Calculated properties

We ran DFT-PBEsol on PbIn$_{2}$O$_{4}$ (Ama2, No. 40) (sheared by +2.25% between the [001] and [010] axes) and found that its strain energy is 0.320 meV atom⁻¹ and its shearing stress is 0.250 GPa.

When ordered Hf$_{0.5}$Ti$_{0.5}$N (Pmmn, No. 59) (biaxially strained by -1.5% in the (001) plane) is calculated with PET-OMat-S (machine-learned potential), the strain energy is 7.861 meV atom⁻¹ and the mean in-plane normal stress in the tension-positive convention is -7.973 GPa.

We ran SevenNet-l3i5 (machine-learned potential) on SbFeO$_{3}$ (R3m, No. 160) (ε_[0001] = +0.75%, uniaxial) and found that its strain energy is 0.239 meV atom⁻¹ and its uniaxial stress (+ tensile, − compressive) is 0.746 GPa.

When ordered Na$_{3}$OBr$_{0.5}$I$_{0.5}$ (P4/mmm, No. 123) (under biaxial strain of +1% in the (100) plane, other dimensions fixed) is calculated with MACE-MPA-0 (machine-learned potential), the strain energy is 1.039 meV atom⁻¹ and the mean in-plane normal stress in the tension-positive convention is 0.782 GPa.

When LuOs$_{2}$Si$_{2}$ (I4/mmm, No. 139) (biaxially strained by -1.5% in the (100) plane) is calculated with PET-OMat-S (machine-learned potential), the strain energy is 8.106 meV atom⁻¹ and the mean in-plane normal stress in the tension-positive convention is -5.237 GPa.

We ran rev-vdW-DF2 on indium monoselenide (I4/mcm, No. 140) (ε_[001] = -2%, uniaxial) and found that its strain energy is 2.225 meV atom⁻¹ and its uniaxial stress (+ tensile, − compressive) is -1.266 GPa.

When Ta2O5 (Pmm2) (+2% biaxial strain in the (001) plane, other dimensions held) is calculated with DFT-PBE, the strain energy is 13.03 meV atom⁻¹ and the mean in-plane normal stress in the tension-positive convention is 8.608 GPa.

When Pb$_{2}$SbVO$_{6}$ (Pmm2, No. 25) (ε_[010] = +0.5%, uniaxial) is calculated with SevenNet-0 (machine-learned potential), the strain energy is 0.168 meV atom⁻¹ and the uniaxial stress (+ tensile, − compressive) is 0.833 GPa.